| compound | case | method | remark | reactive adsorption energy from the gas (negative if exothermic) [eV] |
|---|---|---|---|---|
| RuO4 adsorbed on the hydrogen-terminated Si0.5Ge0.5(100) surface with a (2×1) dimer reconstruction and a single H on each dimer atom | coverage 0.82 per nm², reacted: split into RuO3 (on Ge and Si) and O (on Si), 1 Ru-O bond opened | r²SCAN+rVV10 | not checked against measurements; one random arrangement of the alloy; other products may be lower | -4.66 |
| SiCl4 on OCH3-functionalized α-cristobalite SiO2(101) (4.9 OCH3 per nm²) | coverage 0.61 per nm², reacted: split into SiCl3 (on O) and CH3Cl (with CH3 from the surface, unbound), 1 Si-Cl bond opened | rev-vdW-DF2//r²SCAN+rVV10 | not checked against measurements; other products may be lower | -1.06 |
| Si(nPr)Cl3 adsorbed on amorphous Al2O3 with 7.2 OH per nm² | coverage 0.90 per nm², reacted: split into SiC3H7Cl2 (on O) and Cl (unbound), 1 Si-Cl bond opened | rev-vdW-DF2//r²SCAN+rVV10 | not checked against measurements; one small patch, and a learned potential made the glass; the surface is metastable, as it has a lower form; other products may be lower | -1.31 |
| SiMe3Cl adsorbed on bare bixbyite In2O3(111) | coverage 0.56 per nm², reacted: split into SiC3H9 (on O) and Cl (on In), 1 Si-Cl bond opened | r²SCAN+rVV10 | not checked against measurements; other products may be lower | -2.99 |
| SiH2I2(ads) on bare β-phase Ga2O3(010) | coverage 0.73 per nm², reacted: split into SiH2 (on O) and 2 × I (on Ga), 2 I-Si bonds opened | RPBE-D3//r²SCAN+rVV10 | not checked against measurements; the surface is metastable, as it has a lower form; other products may be lower | -4.32 |
| AlMe3 adsorbed on GaN(0001), with three F for every four top Ga atoms | coverage 0.95 per nm², reacted: split into AlC2H6 (on F and Ga) and CH3 (on Ga), 1 Al-C bond opened | RPBE-D3//r²SCAN+rVV10 | not checked against measurements; the slab has an unscreened polarization field; counts from the monomer, though the vapour can be largely dimers; other products may be lower | -4.13 |
| BH3 adsorbed on the hydroxylated anatase TiO2 (001) surface (4.7 terminal OH nm⁻²) | coverage 0.78 per nm², reacted: split into BH (on O) and H2 (unbound), 2 B-H bonds opened and 1 H-H bond formed | r²SCAN+rVV10 | not checked against measurements; electrons probably enter the slab's conduction band, so it's sensitive to the cell and method; the real surface's reconstruction is left out; counts from the monomer, though the vapour can be largely dimers; other products may be lower | -1.32 |
| F2 adsorbed on the bare (0001) facet of Ru | coverage 0.99 per nm², reacted: split into 2 × F (on Ru), 1 F-F bond opened | vdW-DF2 | the same calculation in r2SCAN+rVV10 missed its lab check | -6.21 |
| ZrCl4 adsorbed on hydroxylated monoclinic HfO2(-111), with 2.3 terminal OH and 2.3 bridging OH per nm² | coverage 0.76 per nm², reacted: split into ZrCl3 (on Hf and O) and Cl (on Hf), 1 Zr-Cl bond opened | rev-vdW-DF2//r²SCAN+rVV10 | not checked against measurements; other products may be lower | -2.57 |
| CF2 adsorbed on Si(111), with one H on each top Si atom | coverage 0.87 per nm², reacted: CHF2 (with H from the surface, on Si) | rev-vdW-DF2//r²SCAN+rVV10 | not checked against measurements; other products may be lower | -2.62 |
| Cl2 on a Ge(100)-(2×1) slab whose dimer atoms each carry one H | coverage 0.78 per nm², reacted: split into 2 × Cl (on Ge), 1 Cl-Cl bond opened | HSE06-D3//r²SCAN+rVV10 | not checked against measurements; other products may be lower | -3.16 |
| SiMe3Cl adsorbed on Mo(110), with half a layer of O in threefold hollows (2×1) | coverage 0.89 per nm², reacted: split into SiC3H9 (on O) and Cl (on Mo), 1 Si-Cl bond opened | r²SCAN+rVV10 | not checked against measurements; other products may be lower | -2.05 |
| N2O on an initially clean (110) surface of RuAl | coverage 1.00 per nm², reacted: split into N2 (on Ru) and O (on Al and Ru), 1 N-O bond opened | r²SCAN+rVV10 | this method missed its lab check; other products may be lower | -4.81 |
| H2O on β-Si3N4(0001) with 6.0 Cl and 6.0 NH per nm² | coverage 0.67 per nm², reacted: split into OH (on Si) and HCl (with Cl from the surface, unbound), 1 O-H bond opened | RPBE-D3//r²SCAN+rVV10 | not checked against measurements; other products may be lower | -0.39 |
| SiMe3Cl adsorbed on hydroxylated wurtzite ZnO(0001), with 5.6 bridging OH per nm² | coverage 0.92 per nm², reacted: split into SiC3H9 (on O) and Cl (on Zn), 1 Si-Cl bond opened | r²SCAN+rVV10 | not checked against measurements; the slab has an unscreened polarization field; other products may be lower | -2.84 |
| SiH2I2 adsorbed on the bare (111) facet of Cu | coverage 1.14 per nm², reacted: split into SiH2I (on Cu) and I (on Cu), 1 I-Si bond opened | rev-vdW-DF2 | the same calculation in r2SCAN+rVV10 missed its lab check; other products may be lower | -2.17 |
| CH3 adsorbate on TiN(111) capped with a saturated NH layer in place of the next N layer | coverage 1.08 per nm², reacted: CH4 (with H from the surface, unbound) | r²SCAN+rVV10 | not checked against measurements; an idealized termination; other products may be lower | -1.95 |
| O3 on an initially clean (110) surface of InP | coverage 0.68 per nm², reacted: split into 3 × O (on In and P), 2 O-O bonds opened | r²SCAN+rVV10 | this method missed its lab check; other products may be lower | -9.93 |
| CF2 on an initially clean (110) surface of NiAl | coverage 1.08 per nm², reacted: split into CF (on Al and Ni) and F (on Al), 1 C-F bond opened | vdW-DF2 | the same calculation in r2SCAN+rVV10 missed its lab check; other products may be lower | -3.01 |
| Si2H6 adsorbed on the bare (0001) facet of Co | coverage 1.19 per nm², reacted: split into Si2H4 (on Co) and 2 × H (on Co), 2 Si-H bonds opened | RPBE | the same calculation in r2SCAN+rVV10 missed its lab check; other products may be lower | -2.44 |
| H2Se adsorbed on the bare (111) facet of Ir | coverage 0.98 per nm², reacted: split into Se (on Ir) and 2 × H (on Ir), 2 Se-H bonds opened | rev-vdW-DF2 | the same calculation in r2SCAN+rVV10 missed its lab check; other products may be lower | -3.32 |
| acetylacetone (enol) adsorbed on bare bixbyite Y2O3(111) | coverage 0.52 per nm², reacted: split into C5H7O2 (on Y) and H (on O), 1 O-H bond opened | RPBE-D3//r²SCAN+rVV10 | other products may be lower | -2.86 |
| ClF3 on defective single-layer MoS2 (unsupported), with 1 in 16 S sites of the top S layer vacant | coverage 0.72 per nm², reacted: split into F2Cl (unbound) and F (on Mo), 1 Cl-F bond opened | rev-vdW-DF2//r²SCAN+rVV10 | not checked against measurements; other products may be lower | -3.88 |